| Compound | Space group | System | Theory | Result | experimental value |
|---|---|---|---|---|---|
| BaMg₄Si₂ | Cmmm | - | DFT-r2SCAN | mass density 2.91 g/cm^3; ΔE vs. competing phases 35 meV atom⁻¹; cohesive energy 2.87 eV per atom; electronic density of states at the Fermi level N(EF) 0.28 per eV per atom | - |
| Y5CuTe4 | I4/m | - | DFT-r2SCAN | mass density 5.94 g/cm^3; ΔE vs. competing phases 35 meV atom⁻¹; cohesive energy 4.65 eV per atom; electronic density of states at the Fermi level N(EF) 0.32 per eV per atom | - |
| SrCd₃O₄ | Cmmm | - | DFT-r2SCAN | mass density 7.28 g/cm^3; ΔE vs. competing phases 22 meV atom⁻¹; cohesive energy 3.71 eV per atom | - |
| SiTe | R3m | - | r2SCAN+rVV10 | mass density 5.22 g/cm^3; ΔE vs. competing phases 316 meV atom⁻¹; cohesive energy 3.43 eV per atom; electronic density of states at the Fermi level N(EF) 0.03 per eV per atom | - |
| Ga₃AlSe₄ | P6₃mc | - | r2SCAN+rVV10 | mass density 4.65 g/cm^3; ΔE vs. competing phases 17 meV atom⁻¹; cohesive energy 3.67 eV per atom | - |
| Dy3Co2Ge4 | C2/m | - | DFT-r2SCAN | mass density 8.87 g/cm^3; ΔE vs. competing phases 12 meV atom⁻¹; electronic density of states at the Fermi level N(EF) 0.46 per eV per atom | - |
| BaPd₂Sn | Pmmn | - | DFT-r2SCAN | mass density 7.45 g/cm^3; ΔE vs. competing phases -41 meV atom⁻¹; electronic density of states at the Fermi level N(EF) 0.63 per eV per atom | - |
| Sc9Ni5Ge8 | Immm | - | DFT-r2SCAN | mass density 5.72 g/cm^3; ΔE vs. competing phases 61 meV atom⁻¹; cohesive energy 4.93 eV per atom; electronic density of states at the Fermi level N(EF) 0.46 per eV per atom | - |
| chalcopyrite CuAlS2 | I-42d | - | DFT-r2SCAN | mass density 3.50 g/cm^3; ΔE vs. competing phases -64 meV atom⁻¹; cohesive energy 4.32 eV per atom | density = 3.47 g/cm³ (chalcopyrite) |
| Pr3TbO6 | R-3 | - | DFT-r2SCAN | mass density 6.55 g/cm^3; ΔE vs. competing phases -2 meV atom⁻¹ | - |
| Ca₃IrO₆ | R-3 | - | DFT-r2SCAN | mass density 4.91 g/cm^3; ΔE vs. competing phases -48 meV atom⁻¹; cohesive energy 5.41 eV per atom | - |
| BaCr2O4 | Pmmn | - | r2SCAN+U | mass density 5.37 g/cm^3; ΔE vs. competing phases -64 meV atom⁻¹ | BaCr2O4 (orthorhombic): density = 4.9 g/cm³ |
| Sc₂Co₂Ni₁₅ | R-3m | - | DFT-r2SCAN | mass density 8.05 g/cm^3; ΔE vs. competing phases 46 meV atom⁻¹; cohesive energy 4.73 eV per atom; electronic density of states at the Fermi level N(EF) 0.96 per eV per atom | - |
| SrPd4Si2 | Cmmm | - | DFT-r2SCAN | mass density 7.75 g/cm^3; ΔE vs. competing phases 86 meV atom⁻¹; cohesive energy 4.60 eV per atom; electronic density of states at the Fermi level N(EF) 0.52 per eV per atom | - |
| Bi2O2(C4O4) | P-1 | no spin | rev-vdW-DF2 | mass density 5.96 g/cm^3 | - |
| Ho₂O₂(CN₂) | P-3m1 | - | rev-vdW-DF2 | mass density 6.97 g/cm^3; ΔE vs. competing phases -63 meV atom⁻¹ | - |